formula & space group & functional & result \\
\hline
Pd$_5$Ni & P$\bar{6}$2m & r2SCAN meta-GGA & d$_{NN}$(Pd–Pd) 2.70 Å; d$_{NN}$(Ni–Pd) 2.72 Å \\
K2Al2Si3O10 & Fdd2 & r2SCAN meta-GGA & E$_{form}$ -3.01 eV atom⁻¹ \\
IrAsS$_4$ & C2/m & r2SCAN+rVV10 & principal EFG component V$_{zz}$ at the As site -8.21 ×10²¹ V/m²; η of the EFG at As 0.38; absolute value of the nuclear quadrupole coupling constant of arsenic 61.7 MHz; As NQR frequency ν$_{NQR}$ (highest line) 31.6 MHz \\
PdAu2Bi2 & C2/m & r2SCAN meta-GGA & d$_{NN}$(Pd–Au) 2.78 Å; d$_{NN}$(Pd–Bi) 2.85 Å \\
BaTeSe$_3$ & Pnma & r2SCAN+SOC & valence-band spin-splitting energy 0.00 meV; spin-splitting parameter α of the valence band 0.00 eV Å; conduction-band spin splitting 0.00 meV; spin-splitting coefficient α$_{CB}$ 0.00 eV Å \\
YCoRh2C & P4/mmm & r2SCAN meta-GGA & PDOS(E$_F$) of yttrium 4d orbitals per eV per atom of Y 0.058; PDOS(E$_F$) of cobalt 3d orbitals per eV per atom of Co 0.48; PDOS(E$_F$) of rhodium 4d orbitals per eV per atom of Rh 0.37; PDOS(E$_F$) of carbon 2p orbitals per eV per atom of C 0.12 \\
CuPt$_3$Mn$_2$ & Pmmm & r2SCAN meta-GGA & principal EFG component V$_{zz}$ at the Mn site -1.89 ×10²¹ V/m²; η of the EFG at Mn 0.30; absolute value of the nuclear quadrupole coupling constant of manganese 15.1 MHz; Mn NQR frequency ν$_{NQR}$ (highest line) 4.44 MHz; principal EFG component V$_{zz}$ at the Cu site 1.06 ×10²¹ V/m²; η of the EFG at Cu 0.58 \\
AuCa$_2$Sr$_3$ & Immm & r2SCAN meta-GGA & daylight transmission at 10 nm thickness 63 %; hyperbolic bandwidth 0.00 eV; average interband ε₂ between 800 and 2500 nm 28 \\